Computed values

R3m γ-InSe with 2% Cl_Se (Cl concentration 3.4×10²⁰ cm⁻³) (bulk layered compound, periodically repeated neutral dopant, 3-fold In-coordinated site in the top half of its layer along z, undoped r2SCAN+rVV10 lattice parameters, scalar-relativistic) was studied in TASK on r2SCAN+rVV10 geometries (remark: not checked against measurements), where its number of free electrons donated by each dopant atom equals 1.
cubic SrTiO3 (Pm-3m) with Sb on 6.25% of the Ti sites (1.0×10²¹ cm⁻³) (periodic array of neutral dopants, at the undoped r2SCAN lattice, no spin-orbit coupling) was studied in HSE06 on r2SCAN geometries (remark: not checked against measurements; forms that distort the whole host were lower), where its number of free electrons donated by each dopant atom equals 1.
R3m InGaZnO₄ with Sn substituted for 6.25% of the Zn atoms (7.7×10²⁰ cm⁻³) (crystal with separate Ga and Zn layers, neutral dopants in a periodic supercell, undoped r2SCAN lattice parameters, without SOC) was studied in LAK on r2SCAN geometries (remark: not checked against measurements; one dopant per cell can't show mixed charge states), where its number of free electrons donated by each dopant atom equals 2.
Within TASK on r2SCAN geometries, H-doped In₂O₃ (Ia-3, 4.8×10²⁰ cm⁻³, 1.04% of O sites substituted) (periodic charge-neutral doping, pristine r2SCAN lattice constants, SOC not included) (remark: not checked against measurements) is found to have a number of free electrons donated by each dopant atom of 1.